HSE06 on r2SCAN geometries gives an O atom (bonded to 1 Ga and 2 Zn; to 1 Ga and 3 Zn without the defect; 3.81 Å from the defect) at an O vacancy holding two H (charge 0; as two H on metals; the missing O was bonded to 1 In, 1 Ga and 2 Zn; nearest metals Ga at 1.8 Å, Zn at 1.8 Å, Zn at 2.5 Å, In at 2.9 Å and Zn at 3.5 Å) in In-Ga-Zn oxide (amorphous, 1:3:6 metal atomic ratio) (remark: such values missed their lab check; a learned potential made the glass; includes a lasting rearrangement of the glass) a ¹⁷O quadrupole coupling constant (C_Q) of 6.00 MHz. HSE06 on r2SCAN geometries gives an O atom (bonded to 1 In, 2 Ga and 1 Zn; 3.66 Å from the defect) at interstitial H (charge -1; as a hydroxyl; nearest metals Ga at 2.2 Å, Zn at 2.3 Å, Ga at 2.7 Å, Ga at 2.7 Å and In at 3.0 Å) in amorphous-phase InGaZnO<sub>4</sub> (remark: such values missed their lab check; a learned potential made the glass; metals trap two of the electrons, and in HSE06 such forms are almost never as stable as charge +1) a ¹⁷O quadrupole coupling constant (C_Q) of 2.84 MHz. HSE06 on r2SCAN geometries predicts that an O atom (bonded to 1 In and 2 Ga; 2.66 Å from the defect) at interstitial H (charge +1; as a hydroxyl; nearest metals In at 2.3 Å, Ga at 2.6 Å, In at 2.6 Å, In at 2.7 Å and Ga at 2.9 Å) in In-Ga-Zn oxide (amorphous, 2:2:1 metal atomic ratio) (remark: such values missed their lab check; a learned potential made the glass) has a ¹⁷O quadrupole coupling constant (C_Q) of 5.23 MHz. r2SCAN with semicore states predicts that an O atom (bonded to 2 In and 1 Ga at 1.80 to 2.15 Å) in amorphous InGaO_x (In/Ga = 1/2) (quenched sample no. 1, free of defects) (remark: such values missed their lab check; a learned potential made the glass) has a ¹⁷O quadrupole coupling constant (C_Q) of 4.61 MHz. HSE06 on r2SCAN geometries predicts that an O atom (bonded to 4 In; 3.03 Å from the defect) at an O vacancy holding one H (charge -1; as H on metal; the missing O was bonded to 3 In; nearest metals Ga at 1.6 Å, In at 2.1 Å, In at 2.1 Å, In at 2.2 Å and In at 3.9 Å) in amorphous In-Ga-Zn oxide (In:Ga:Zn = 10:1:1) (remark: such values missed their lab check; a learned potential made the glass; it may ionize in a larger cell; metals trap two of the electrons, and in HSE06 such forms are almost never as stable as charge +1) has a ¹⁷O quadrupole coupling constant (C_Q) of 2.90 MHz. LAK on r2SCAN geometries gives an O atom (bonded to 2 In and 1 Zn; to 3 In and 1 Zn without the defect; 3.91 Å from the defect) at an O vacancy (charge +2; the missing O was bonded to 3 In and 1 Zn; nearest metals In at 2.1 Å, Zn at 2.5 Å, In at 2.6 Å, In at 2.6 Å and In at 3.5 Å) in amorphous InZnO_x (In/Zn = 1/1) (remark: such values missed their lab check; a learned potential made the glass; includes a lasting rearrangement of the glass) a ¹⁷O quadrupole coupling constant (C_Q) of 2.97 MHz. HSE06 on r2SCAN geometries gives an O atom (bonded to 1 In and 3 Zn; 2.60 Å from the defect) at an O vacancy holding two H (charge +2; as one H on metal and a hydroxyl; the missing O was bonded to 3 In; nearest metals In at 2.1 Å, In at 2.2 Å, In at 2.9 Å, Zn at 3.5 Å and In at 3.6 Å) in amorphous InZnO_x (In/Zn = 1/5) (remark: such values missed their lab check; a learned potential made the glass; the sign means little, as η is near 1) a ¹⁷O quadrupole coupling constant (C_Q) of 2.26 MHz. HSE06 on r2SCAN geometries gives an O atom (bonded to 3 In; 3.58 Å from the defect) at an O vacancy (charge +2; the missing O was bonded to 4 In; nearest metals In at 2.1 Å, In at 2.2 Å, In at 2.4 Å, In at 2.8 Å and In at 3.6 Å) in amorphous InZnO_x (In/Zn = 5/1) (remark: such values missed their lab check; a learned potential made the glass) a ¹⁷O quadrupole coupling constant (C_Q) of 3.68 MHz. LAK on r2SCAN geometries gives an O atom (bonded to 2 In and 2 Zn at 1.89 to 2.40 Å) in In-Ga-Zn oxide (amorphous, 3:1:2 metal atomic ratio) (quenched sample no. 7, free of defects) (remark: such values missed their lab check; a learned potential made the glass) a ¹⁷O quadrupole coupling constant (C_Q) of -2.23 MHz. DFT (r2SCAN) gives an O atom (bonded to 2 In, 1 Ga and 1 Zn at 1.78 to 2.47 Å) in In-Ga-Zn oxide (amorphous, 3:2:1 metal atomic ratio) (quenched sample no. 2, free of defects) (remark: such values missed their lab check; a learned potential made the glass) a ¹⁷O quadrupole coupling constant (C_Q) of 4.42 MHz and a quadrupolar asymmetry parameter η<sub>Q</sub> of 0.85. DFT (r2SCAN) predicts that an O atom (bonded to 1 In, 1 Ga and 2 Zn; 3.30 Å from the defect) at interstitial H (charge +1; as a hydroxyl; nearest metals In at 2.6 Å, Zn at 2.7 Å, In at 2.7 Å, Ga at 2.7 Å and In at 2.8 Å) in amorphous In-Ga-Zn oxide (In:Ga:Zn = 3:1:1) (remark: such values missed their lab check; a learned potential made the glass) has a ¹⁷O quadrupole coupling constant (C_Q) of 1.48 MHz and a quadrupolar asymmetry parameter η<sub>Q</sub> of 0.63. HSE06 on r2SCAN geometries gives an O atom (neighbours In at 2.16 Å (which has 6 O), In at 2.16 Å (6 O), In at 2.22 Å (5 O), In at 2.32 Å (4 O); 3.7 Å from the defect) at an O vacancy (charge 0; the missing O was bonded to 4 In; nearest metals In at 1.7 Å, In at 2.1 Å, In at 2.5 Å, In at 2.6 Å and Ga at 3.8 Å) in amorphous InGaO_x (In/Ga = 1/1) (remark: such values missed their lab check; a learned potential made the glass; includes a lasting rearrangement of the glass) a ¹⁷O quadrupole coupling constant (C_Q) of 1.62 MHz and a quadrupolar asymmetry parameter η<sub>Q</sub> of 0.83. LAK on r2SCAN geometries gives an O atom (of a hydroxyl; neighbours In at 2.17 Å (which has 6 O), In at 2.21 Å (6 O), In at 2.63 Å (5 O); H at 0.972 Å; 0.97 Å from the defect) at an O vacancy holding two H (charge +2; as one H on metal and a hydroxyl; the missing O was bonded to 2 In, 1 Ga and 1 Zn; nearest metals Zn at 2.0 Å, Ga at 2.1 Å, In at 2.5 Å, In at 2.9 Å and Ga at 3.2 Å) in In-Ga-Zn oxide (amorphous, 1:2:1 metal atomic ratio) (remark: such values missed their lab check; a learned potential made the glass) a ¹⁷O quadrupole coupling constant (C_Q) of -6.36 MHz and a quadrupolar asymmetry parameter η<sub>Q</sub> of 0.21. HSE06 on r2SCAN geometries gives an O atom (bonded to 3 In and 1 Zn at 2.10 to 2.28 Å) in amorphous In-Ga-Zn oxide (In:Ga:Zn = 2:1:2) (defect-free, quenched sample 4) (remark: such values missed their lab check; a learned potential made the glass) a ¹⁷O quadrupole coupling constant (C_Q) of 3.90 MHz. HSE06 on r2SCAN geometries gives an O atom (bonded to 2 In and 2 Zn; 2.67 Å from the defect) at an O vacancy (charge +2; the missing O was bonded to 4 In; nearest metals In at 2.2 Å, In at 2.5 Å, In at 2.6 Å, In at 2.6 Å and Zn at 2.9 Å) in amorphous In-Zn oxide (In:Zn = 1:3) (remark: such values missed their lab check; a learned potential made the glass) a ¹⁷O quadrupole coupling constant (C_Q) of 4.35 MHz. LAK on r2SCAN geometries gives an O atom (bonded to 1 Ga and 3 Zn at 1.84 to 2.07 Å) in In-Ga-Zn oxide (amorphous, 1:1:2 metal atomic ratio) (quenched sample no. 3, free of defects) (remark: such values missed their lab check; a learned potential made the glass; the sign means little, as η is near 1) a ¹⁷O quadrupole coupling constant (C_Q) of 1.86 MHz. LAK on r2SCAN geometries gives an O atom (bonded to 2 Ga and 1 Zn; 3.22 Å from the defect) at an O vacancy (charge +2; the missing O was bonded to 1 In and 2 Ga; nearest metals Ga at 2.3 Å, In at 2.3 Å, Ga at 2.8 Å, Ga at 3.2 Å and Ga at 3.2 Å) in amorphous In-Ga-Zn oxide (In:Ga:Zn = 1:3:2) (remark: such values missed their lab check; a learned potential made the glass; the sign means little, as η is near 1) a ¹⁷O quadrupole coupling constant (C_Q) of 3.64 MHz. HSE06 on r2SCAN geometries gives an O atom (bonded to 2 In and 1 Zn; 3.34 Å from the defect) at an O vacancy holding two H (charge +2; as one H on metal and a hydroxyl; the missing O was bonded to 4 In; nearest metals In at 2.1 Å, In at 2.2 Å, In at 2.7 Å, In at 3.1 Å and In at 3.5 Å) in amorphous InZnO_x (In/Zn = 2/1) (remark: such values missed their lab check; a learned potential made the glass) a ¹⁷O quadrupole coupling constant (C_Q) of 5.40 MHz. DFT (r2SCAN) gives an O atom (bonded to 4 In at 2.11 to 2.21 Å) (the lower in coupling of 2 such) in amorphous-phase In<sub>2</sub>O<sub>3</sub> (quenched sample no. 2, free of defects) (remark: such values missed their lab check; a learned potential made the glass; the sign means little, as η is near 1) a ¹⁷O quadrupole coupling constant (C_Q) of 1.28 MHz and a quadrupolar asymmetry parameter η<sub>Q</sub> of 0.96. LAK on r2SCAN geometries gives an O atom (bonded to 2 In and 2 Zn at 1.92 to 2.17 Å) in In-Ga-Zn oxide (amorphous, 4:2:3 metal atomic ratio) (quenched sample no. 2, free of defects) (remark: such values missed their lab check; a learned potential made the glass) a ¹⁷O quadrupole coupling constant (C_Q) of 0.71 MHz. HSE06 on r2SCAN geometries gives an O atom (of a hydroxyl; neighbours Ga at 1.97 Å (which has 5 O), Zn at 2.04 Å (5 O); H at 0.974 Å; 0.97 Å from the defect) at interstitial H (charge -1; as a hydroxyl; nearest metals Ga at 2.4 Å, Zn at 2.4 Å, Ga at 2.7 Å, Ga at 2.8 Å and Ga at 2.8 Å) in amorphous GaZnO_x (Ga/Zn = 1/1) (remark: such values missed their lab check; a learned potential made the glass; metals trap two of the electrons, and in HSE06 such forms are almost never as stable as charge +1; includes a lasting rearrangement of the glass) a ¹⁷O quadrupole coupling constant (C_Q) of 6.69 MHz and a quadrupolar asymmetry parameter η<sub>Q</sub> of 0.63. DFT (r2SCAN) gives an O atom (bonded to 2 In and 1 Ga at 1.81 to 2.24 Å) in amorphous In-Ga oxide (In:Ga = 3:1) (defect-free, quenched sample 2) (remark: such values missed their lab check; a learned potential made the glass) a ¹⁷O quadrupole coupling constant (C_Q) of 3.97 MHz and a quadrupolar asymmetry parameter η<sub>Q</sub> of 0.64. HSE06 on r2SCAN geometries predicts that an O atom (bonded to 1 In and 3 Zn; 3.32 Å from the defect) at interstitial H (charge -1; as a hydroxyl; nearest metals Zn at 2.3 Å, In at 2.6 Å, Ga at 2.7 Å, In at 2.8 Å and Ga at 2.8 Å) in In-Ga-Zn oxide (amorphous, 1:1:4 metal atomic ratio) (remark: such values missed their lab check; a learned potential made the glass; it may ionize in a larger cell; metals trap two of the electrons, and in HSE06 such forms are almost never as stable as charge +1) has a ¹⁷O quadrupole coupling constant (C_Q) of -2.89 MHz. HSE06 on r2SCAN geometries predicts that an O atom (bonded to 4 In; 3.03 Å from the defect) at interstitial H (charge -1; as a hydroxyl; nearest metals Ga at 2.4 Å, Ga at 2.6 Å, Zn at 2.6 Å, In at 2.7 Å and In at 2.8 Å) in In-Ga-Zn oxide (amorphous, 5:1:3 metal atomic ratio) (remark: such values missed their lab check; a learned potential made the glass; it may ionize in a larger cell; metals trap two of the electrons, and in HSE06 such forms are almost never as stable as charge +1; includes a lasting rearrangement of the glass; the sign means little, as η is near 1) has a ¹⁷O quadrupole coupling constant (C_Q) of 1.39 MHz. LAK on r2SCAN geometries predicts that an O atom (bonded to 2 In and 2 Zn; 3.41 Å from the defect) at an O vacancy holding one H (charge -1; as H on metal; the missing O was bonded to 1 In and 2 Ga; nearest metals Zn at 1.7 Å, In at 1.8 Å, In at 2.3 Å, In at 2.4 Å and Ga at 3.5 Å) in In-Ga-Zn oxide (amorphous, 4:1:1 metal atomic ratio) (remark: such values missed their lab check; a learned potential made the glass; metals trap two of the electrons, and in HSE06 such forms are almost never as stable as charge +1) has a ¹⁷O quadrupole coupling constant (C_Q) of 2.49 MHz.